Simulation summary

orthorhombic WMoIrCu (space group Pmmm) was studied in PBEsol (remark: without LO-TO splitting), where its top optical phonon equals 235 cm-1.
kotulskite (PdTe) (+2.4% [1-100] uniaxial strain, lateral dimensions fixed) was studied in PBEsol, where its lowest optical phonon at the zone centre (negative if imaginary) equals 61.39 cm⁻¹.